Computed values

We ran DFT-r2SCAN on Y3CuSe6 (P-1, No. 2) and found that its longest Y–neighbour distance in the first coordination sphere is 3.037 Å. When SrYMg4Pt2 (Amm2, No. 38) (-2% uniaxial strain parallel to [100]) is calculated with DFT-r2SCAN, the longest Y–neighbour distance in the first coordination sphere is 3.497 Å and the mean ε_trans is 0.600 %. We ran DFT-r2SCAN on Y3Ir (Cmcm, No. 63) (at p = 8 GPa) and found that its longest Y–neighbour distance in the first coordination sphere is 2.842 Å and its ΔV/V_0 is -10.62 %. We ran DFT-r2SCAN on YCu2BiO2Se2 (Cmm2, No. 35) (at p = 10 GPa) and found that its longest Y–neighbour distance in the first coordination sphere is 2.247 Å and its ΔV/V_0 is -8.809 %. When La3YSc2O6 (C2/m) (+0.5% uniaxial strain along [001]) is calculated with DFT-r2SCAN, the longest Y–neighbour distance in the first coordination sphere is 2.145 Å and the mean ε_trans is -0.181 %. We ran DFT-r2SCAN on Y6As5S (C2/m, No. 12) (+3% (001) biaxial strain) and found that its longest Y–neighbour distance in the first coordination sphere is 2.941 Å and its lattice strain perpendicular to the (001) planes is -2.187 %. When Mg3Y2Co2 (C2/m, No. 12) (+1.5% (010) biaxial strain) is calculated with DFT-r2SCAN, the longest Y–neighbour distance in the first coordination sphere is 3.736 Å and the lattice strain perpendicular to the (010) planes is -1.694 %. When α-yttrium disilicate (P-1, No. 2) (-0.5% uniaxial strain parallel to [001]) is calculated with DFT-r2SCAN, the longest Y–neighbour distance in the first coordination sphere is 2.732 Å and the mean ε_trans is 0.131 %. When YIrGe2 (Cmcm, No. 63) is calculated with DFT-r2SCAN, the longest Y–neighbour distance in the first coordination sphere is 3.637 Å. When Y6AsP4Bi (C2/m, No. 12) (+1.6% uniaxial strain parallel to [001]) is calculated with DFT-r2SCAN, the longest Y–neighbour distance in the first coordination sphere is 3.042 Å and the mean ε_trans is -0.378 %. We ran DFT-r2SCAN on Y8Te3 (C2/m) (+1% biaxial strain in the (100) plane) and found that its longest Y–neighbour distance in the first coordination sphere is 4.157 Å and its lattice strain perpendicular to the (100) planes is -0.681 %. We ran DFT-HSE06 on Y2C3N6 (C2/m, No. 12) (-1% uniaxial strain parallel to [010]) and found that its longest Y–neighbour distance in the first coordination sphere is 2.520 Å and its mean ε_trans is 0.224 %. We ran DFT-PBEsol on Y4Co3Zn (Pmm2) (-1% biaxial strain in the (010) plane) and found that its longest Y–neighbour distance in the first coordination sphere is 3.128 Å and its lattice strain perpendicular to the (010) planes is 1.341 %. We ran DFT-r2SCAN on La2Y3PdPt (P-1) (+0.75% biaxial strain in the (001) plane) and found that its longest Y–neighbour distance in the first coordination sphere is 3.008 Å and its lattice strain perpendicular to the (001) planes is -0.790 %. When Y6Ag4AlGa (C2/m, No. 12) (+1.6% (010) biaxial strain) is calculated with DFT-r2SCAN, the longest Y–neighbour distance in the first coordination sphere is 3.766 Å and the lattice strain perpendicular to the (010) planes is -1.458 %. When Y4GeBiSe2 (Imma, No. 74) (-1% (001) biaxial strain) is calculated with DFT-r2SCAN, the longest Y–neighbour distance in the first coordination sphere is 3.099 Å and the lattice strain perpendicular to the (001) planes is 0.334 %. When Y3GaO6 (Cmc21, No. 36) (at p = 5 GPa) is calculated with DFT-r2SCAN, the longest Y–neighbour distance in the first coordination sphere is 2.533 Å and the ΔV/V_0 is -3.076 %. When YLu2TaO7 (Cmcm, No. 63) (+2.25% (001) biaxial strain) is calculated with DFT-HSE06, the longest Y–neighbour distance in the first coordination sphere is 2.667 Å and the lattice strain perpendicular to the (001) planes is -1.205 %. We ran DFT-r2SCAN on Y4Co2Sn5 (C2/m, No. 12) (+1% (010) biaxial strain) and found that its longest Y–neighbour distance in the first coordination sphere is 3.963 Å and its lattice strain perpendicular to the (010) planes is -0.784 %. We ran DFT-r2SCAN on YAlGeO5 (Pbam, No. 55) (+4.5% (010) biaxial strain) and found that its longest Y–neighbour distance in the first coordination sphere is 2.702 Å and its lattice strain perpendicular to the (010) planes is -2.983 %. When YLu2Sc3Pd6 (Immm, No. 71) (+1% uniaxial strain parallel to [001]) is calculated with DFT-r2SCAN, the longest Y–neighbour distance in the first coordination sphere is 2.976 Å and the mean ε_trans is -0.335 %. We ran DFT-HSE06 on Pb2YNbO6 (C2/m) (+0.8% biaxial strain in the (001) plane) and found that its longest Y–neighbour distance in the first coordination sphere is 2.257 Å and its lattice strain perpendicular to the (001) planes is -0.899 %. We ran DFT-r2SCAN on YScTaNbO8 (P2, No. 3) (+3% uniaxial strain parallel to [100]) and found that its longest Y–neighbour distance in the first coordination sphere is 2.389 Å and its mean ε_trans is -1.449 %. We ran DFT-HSE06 on YAgSSe (P21, No. 4) (at p = 2 GPa) and found that its longest Y–neighbour distance in the first coordination sphere is 2.858 Å and its ΔV/V_0 is -2.980 %.